Simulation summary

LiMgNbRu in F-43m
functional: DFT-r2SCAN
mean atomic volume: 15.4 Å³/atom

B3CrFe in Cmcm
functional: DFT-r2SCAN
K0: 245 GPa

B6Ba in Pm-3m
functional: DFT-PBE
heat of formation: -0.43 eV per atom
expt.: formation enthalpy -79.6 kcal/mol (298 K)

CuMnNa2O4 in C2/m
functional: r2SCAN+U
heat of formation: -1.66 eV per atom

AsMn in P63/mmc
functional: DFT-r2SCAN
largest atomic magnetic moment: 3.96 Bohr magnetons
μ0M: 1.29 T
unsigned degree of spin polarisation at EF: 49 %
energy advantage of parallel spin alignment over the best alternative arrangement: 43 meV per magnetic atom
expt.: AsMn (NiAs type, P63/mmc): ordered moment 3.4 μB (for Mn); AsMn (hexagonal, P63/mmc): saturation magnetisation 0.842 T

Co2Fe4IrPd in P4/mmm
functional: DFT-r2SCAN
mean atomic volume: 12.7 Å³/atom

Cs3O4Pa in Amm2
functional: DFT-r2SCAN
ρ: 5.95 g/cm^3
cohesive energy Ec: 5.00 eV per atom

Br3RhTe6 in R-3c
functional: DFT-PBE
mean atomic volume: 35.2 Å³/atom